DFT results

Ge(001) surface, 10.0 Å film, hydrogen-capped by GGA-PBE → ionization potential 4.70 eV